formula & symmetry & case & method & remark & result & expt. \\
\hline
CoSr2LiN2 & P42/mnm, #136 & FM ordering & LDA & - & calculated energy band gap 0.2 eV & - \\
GaCuSTe & R3m, #160 & - & HSE & - & calculated Eg^dir 1.533 eV & - \\
SnPbCu2S5 & P3m1, #156 & - & LDA & - & DOS within ~0.2 eV of EF 0.630 states/eV per atom & - \\
MnGaAlTe4 & - & sheet & GGA-PBEsol & doubtful: it includes the strain energy of another functional's geometry & E_f -0.1 eV/atom & - \\
HgZn3Se2Te2 & P3m1 & -3% biaxial strain in the (0001) plane & GGA-PBE & - & unit-cell edge length a 4.153 Å; unit cell dimension c 14.49 Å; ρ 6.213 g/cm³; average distance from each atom to its closest neighbor 2.567 Å; distance from tellurium to the closest atom in its first coordination shell 2.608 Å; distance from tellurium to the furthest atom in its first coordination sphere 2.796 Å & - \\
Mg3ZnSe4 & P3m1 & - & GGA-PBE & - & electron band mass 0.17 m0 & - \\
SnMo3S5Se3 & P3m1, #156 & -1% axial strain in the [11-20] direction & GFN1-xTB (tight binding) & doubtful: it relaxed to a cell whose proportions differ from the given one's by over 8% & energy difference ΔE with respect to the unstrained lattice 0.523 meV per atom; uniaxial stress (tension positive) -1.501 GPa & - \\
PtRu9 & P-6m2, #187 & - & GGA-PBEsol & - & DOS within ~0.2 eV of EF 0.852 states/eV per atom & - \\
CaHF & F-43m, #216 & at the lattice parameters of CdHF & HSE06@PBE & - & calculated Eg^dir 6.643 eV & - \\
Au2Sn & P63/mmc & - & PET-OMAD-S (machine-learned potential) & - & volume 20 Å³/atom & - \\
SnZrMg2S6 & R3, #146 & - & GGA-PBE & - & directionally averaged hole effective mass (harmonic mean) 1.141 m0 & - \\
Pb2CGe & P-4m2, #115 & - & GGA-PBE & - & volume 26 Å³/atom & - \\
ZnMgSSe & P4/mmm, #123 & - & r²SCAN & - & E_f -1.1 eV/atom & - \\
LiScH2F2 & R3m, #160 & - & SevenNet-l3i5+D3(BJ) (machine-learned potential) & - & volume 10 Å³/atom & - \\
Si5P6O25 & R-3 & +2.4% biaxial strain in the (0001) plane & GGA-PBE & - & ε⊥ (normal to the (0001) plane) -1.548 % & - \\
AlGa2BN4 & Pmm2, #25 & - & rVV10 & without LO-TO splitting & highest Γ-point phonon frequency 1000 cm⁻¹ & - \\
V3Ni3As2 & C2 & - & GGA-PBE & - & maximum spin magnetic moment on a single atom 0.000 μ_B & - \\
Ag2Ni3 & R-3m & - & GGA-PBEsol & - & volume 13 Å³/atom & - \\
HfZrVN3 & Imm2 & -1% biaxial strain in the (001) plane & GGA-PBEsol & - & volume 11 Å³/atom & - \\
InScN2 & P3m1, #156 & under biaxial strain of +1.2% in the (0001) plane & SCAN & - & calculated Eg^dir 1.598 eV & - \\
Zr4CdAlC2 & P-6m2 & +1.5% biaxial strain in the (0001) plane & PET-OMAD-S (machine-learned potential) & - & energy difference ΔE with respect to the unstrained lattice 5.631 meV per atom; mean in-plane normal stress in the tension-positive convention 3.414 GPa & - \\
PtMnTe2 & Pmma, #51 & +1% axial strain in the [100] direction & GGA-PBEsol & - & volume 21 Å³/atom & - \\
8H-ZnS & - & - & r²SCAN & - & electron band mass 0.20 m0 & ZnS (hexagonal (C6v)): electron mass = 0.28 m_e (single crystal) \\
MnP-type NiGe & - & uniaxial strain ∥ [100]: +1.6%, transverse dimensions constant & CHGNet 0.3.0 (machine-learned potential) & - & energy difference ΔE with respect to the unstrained lattice 1.727 meV per atom; uniaxial stress (tension positive) 2.493 GPa & - \\